With r²SCAN shifted to the HSE06 gap, we obtain for Dy3ReO7 (C222_1, no. 20) (remark: 4f levels left out) a theoretical absorption onset relative to the band gap of 0.19 eV, an energy at which direct absorption first reaches 10 per micrometre of 3.16 eV, a direct-transition absorption coefficient α(589 nm) of 1.7 per μm and an ideal solar cell efficiency for a 0.5 μm thick absorber with direct absorption only of 15.9 %. With r²SCAN+rVV10 shifted to the HSE06 gap, we obtain for SrSnSeS (Pmm2, no. 25) a theoretical absorption onset relative to the band gap of 0.04 eV, an energy at which direct absorption first reaches 10 per micrometre of 1.46 eV and an ideal solar cell efficiency for a 0.5 μm thick absorber with direct absorption only of 17.4 %. Calculations on Sr3As2 (P-3m1, no. 164) with r²SCAN+rVV10 shifted to the HSE06 gap yield a theoretical absorption onset relative to the band gap of 0.52 eV, an energy at which direct absorption first reaches 10 per micrometre of 2.12 eV, a direct-transition absorption coefficient α(589 nm) of 8.9 per μm and an ideal solar cell efficiency for a 0.5 μm thick absorber with direct absorption only of 21.6 %. With r²SCAN+U shifted to the HSE06 gap, we obtain for Y2CoPdO6 (P21/c) a theoretical absorption onset relative to the band gap of 0.23 eV, an energy at which direct absorption first reaches 10 per micrometre of 2.69 eV, a direct-transition absorption coefficient α(589 nm) of 0.00 per μm and an ideal solar cell efficiency for a 0.5 μm thick absorber with direct absorption only of 9.8 %. With r²SCAN+rVV10 shifted to the HSE06 gap, we obtain for CsBeAuS2 (Cmme, no. 67) a theoretical absorption onset relative to the band gap of 0.02 eV, an energy at which direct absorption first reaches 10 per micrometre of 2.32 eV and an ideal solar cell efficiency for a 0.5 μm thick absorber with direct absorption only of 21.7 %. Calculations on Tl3CeDy2S6 (C2/m, no. 12) with r²SCAN+rVV10 shifted to the HSE06 gap (remark: 4f levels left out) yield a theoretical absorption onset relative to the band gap of 0.56 eV, an energy at which direct absorption first reaches 10 per micrometre of 4.75 eV, a direct-transition absorption coefficient α(589 nm) of 0.00 per μm and an ideal solar cell efficiency for a 0.5 μm thick absorber with direct absorption only of 5.1 %. With r²SCAN+rVV10 shifted to the HSE06 gap, we obtain for PdZrSe2 (P21/c) a theoretical absorption onset relative to the band gap of 0.04 eV, an energy at which direct absorption first reaches 10 per micrometre of 1.57 eV, a direct-transition absorption coefficient α(589 nm) of 29 per μm and an ideal solar cell efficiency for a 0.5 μm thick absorber with direct absorption only of 20.3 %. With r²SCAN+rVV10 shifted to the HSE06 gap, we obtain for Rb2CdU3S8 (R3m, no. 160) a theoretical absorption onset relative to the band gap of 0.07 eV, an energy at which direct absorption first reaches 10 per micrometre of 2.33 eV, a direct-transition absorption coefficient α(589 nm) of 0.00 per μm and an ideal solar cell efficiency for a 0.5 μm thick absorber with direct absorption only of 17.7 %.